Calculated properties

amorphous multicomponent oxide with In, Ga and Zn cations in a mole ratio of 2:1:1, hydroxyl's O at interstitial H (charge +1) by r²SCAN with a full core hole (remark: such values missed their lab check; a learned potential made the glass; some sites aren't minima in HSE06; some sites include a lasting rearrangement of the glass) => shift of the centroid of the O K-edge absorption (relative to the same atom without the defect, mean over 33 sites) 0.97 eV, shift of the centroid of the O K-edge absorption (relative to the same atom without the defect, lowest of 33 sites) 0.59 eV, shift of the centroid of the O K-edge absorption (relative to the same atom without the defect, highest of 33 sites) 1.31 eV, scatter (1σ) of the shift of the centroid of the O K-edge absorption (over 33 sites) 0.18 eV, shift of the centroid of the O K-edge absorption (relative to the same atom without the defect, mean over the 7 sites where it's bonded to 2 In and 1 Zn) 1.05 eV, shift of the centroid of the O K-edge absorption (relative to the same atom without the defect, mean over the 8 sites where it's bonded to 3 In) 0.90 eV
amorphous In-Ga oxide (In:Ga = 1:5), O atom (of those within 4 Å) whose 1s level changes most at an O vacancy (charge +2) by LAK with a full core hole on r²SCAN geometries (remark: such values missed their lab check; a learned potential made the glass; some sites aren't minima in HSE06; most sites include a lasting rearrangement of the glass) => shift of the centroid of the O K-edge absorption (relative to the same atom without the defect, mean over the 4 sites where it's bonded to 2 In and 2 Ga) -0.21 eV, shift of the centroid of the O K-edge absorption (relative to the same atom without the defect, mean over the 6 sites where it's bonded to 1 In and 2 Ga) -0.15 eV